crystal  space group  system  method  remark  result  experimental value
GaAlSbAs  I212121  -  DFT (PBE)  -  K0 55 GPa  -
SiGe  Imm2  (010) surface, 19.4 Å film, hydrogen-capped  DFT (PBEsol)  -  EA 4.0 eV  -
(100)-oriented rutile magnesium fluoride surface  P42/mnm  film 7.0 angstroms in thickness  PBEsol+D3  -  γ_surf 1.0 J/m²  -
(100)-oriented Ni3Fe surface  I4/mmm  film 5.3 angstroms in thickness  DFT (PBE)  -  E_vac − EF 4.7 eV  -
iron palladium (FePd)  P63/mmc  (10-10) surface, film 9.2 angstroms in thickness  DFT (PBEsol)  -  magnetic moment 1.6 μ_B/atom  -
(11-20)-oriented HgZn2SeTe2 surface  P3m1  film 4.3 angstroms in thickness  DFT (PBEsol)  -  EA 3.5 eV  -
RuIr2Si6  I4/mmm  -  rVV10  -  average DOS within approximately ±0.2 eV of the Fermi level 0.465 states/eV per atom  -
Ge2Sb4SeTe7  Cm  -  DFT (LDA)  -  average volume per atom 29 A^3/atom  -
SnGe3F8  C2  -  PET-MAD-S 1.6 (machine-learned potential)  -  K0 14 GPa  -
In2PAs  R3m  (11-20) surface, 8.5 Å film  MACE-MPA-0 (machine-learned potential)  -  γ_surf 0.5 J/m²  -
(0001)-oriented trigonal tellurium surface  P3121  film 17.9 angstroms in thickness  PBEsol+D3(BJ)  -  EA 5.1 eV  Te (P3121): electron affinity = 4.6 eV
Sb2S3  C2/m  sheet, 1 layer  HSE06@PBE  -  EA 4.6 eV  -
CrH2  Fm-3m  Hf substituting for Cr, 1 in 8  DFT (PBE)  not the ground state; doubtful  total spin magnetic moment of the cell 7.332 μ_B  -
Sc2Cd2InGaC4  I-42m  -  DFT (r2SCAN)  -  calculated band gap 0.6 eV  -
(010)-oriented CdHgZnTe3 surface  Imm2  film 11.4 angstroms in thickness  PBE+D3(BJ)  -  EA 4.2 eV  -
(101)-oriented BaFe2P2 surface  I4/mmm  film 14.5 angstroms in thickness  DFT (PBEsol)  doubtful  mean NN distance 2.381 Å; extent of the slab's atomic coordinates along the surface normal 13.27 Å; shortest interatomic distance 2.132 Å  -
(100)-oriented RuCuAl4 surface  P4/nmm  film 8.3 angstroms in thickness  WC  -  E_vac − EF 4.0 eV  -
strontium nitride chloride (Sr2NCl)  R-3m  In incorporated on the Sr sublattice, 1 out of 14  DFT (PBE)  -  lattice parameter along the a axis 3.879 Å; c-axis lattice parameter 21.56 Å; avg. dopant–NN distance (3 neighbors) 2.369 Å; ΔV_atom/V_atom -0.623 %  -
GaSb  -  (110) film, about 9 Å thick  DFT (PBEsol)  -  IP 4.6 eV  -
(001)-oriented AgFeAs surface  P4/nmm  film 6.1 angstroms in thickness  DFT (PBE)  doubtful  mean NN distance 2.526 Å; extent of the slab's atomic coordinates along the surface normal 3.895 Å; shortest interatomic distance 2.409 Å  -
D023 hafnium trialuminide  I4/mmm  Sc incorporated on the Hf sublattice, 1 out of 10  DFT (LDA)  -  substitution energy E_sub -0.2 eV  -
(001)-oriented SnSTe surface  F-43m  film 16.9 angstroms in thickness  DFT (PBE)  -  E_vac − EF 5.2 eV  -
Na8Tl2ClF7Br2  Pm  -  DFT (PBEsol)  doubtful: the cell and its end members may not have kept one structure  alloy formation enthalpy from the R-3m parent compounds Na4TlCl4Br and Na4TlF4Br 10.95 meV/atom  -
(010)-oriented AlB2P2As surface  Imm2  film 6.9 angstroms in thickness  DFT (PBE)  -  E_vac − EF 4.7 eV  -
thenardite (sodium sulfate)  Fddd  (010) surface, film 7.1 angstroms in thickness  DFT (LDA)  -  mean NN distance 1.697 Å; extent of the slab's atomic coordinates along the surface normal 6.499 Å; shortest interatomic distance 1.466 Å  -
(11-20)-oriented RhCo surface  R-3m  film 7.8 angstroms in thickness  DFT (r2SCAN)  -  average DOS within approximately ±0.2 eV of the Fermi level 1.041 states/eV per atom; degree of spin polarisation around EF -36.67 %; maximum site-projected spin moment 2.161 μ_B  -
In2AlGaSe2Te2  Pm  -  r²SCAN+D4  -  calculated band gap 0.8 eV  -
bismuth triiodide (BiI3)  P-31m  -  DFT (LDA)  -  calculated band gap 2.0 eV  BiI3 (R-3): band gap = 1.73 eV
(0001)-oriented hexagonal close-packed lutetium surface  -  film 10.9 angstroms in thickness  DFT (PBEsol)  -  average DOS within approximately ±0.2 eV of the Fermi level 2.326 states/eV per atom  -
(100)-oriented ordered Sc0.75In0.25N surface  I4/mmm  film 11.3 angstroms in thickness  DFT (r2SCAN)  -  EA 2.5 eV  -
calcium plumbate (Ca2PbO4)  Pbam  (010) surface, film 14.6 angstroms in thickness  DFT (PBE)  -  EA 3.1 eV  -
Mg2PCl  R3m  Te incorporated on the Cl sublattice, +1.2% biaxial strain in the (0001) plane (indexed on the ordered cell), 1 in 7  DFT (PBE)  -  substitution energy E_sub 1.2 eV  -